{"compound": "MgCdInAsSe2", "space_group": "P3m1", "method": "r2SCAN", "rigidity modulus [GPa]": 20, "Young's modulus [GPa]": 54}
{"compound": "Ga2 Mo1 N4", "space_group": "No. 148", "method": "r2SCAN", "rigidity modulus [GPa]": 53, "Young's modulus [GPa]": 143}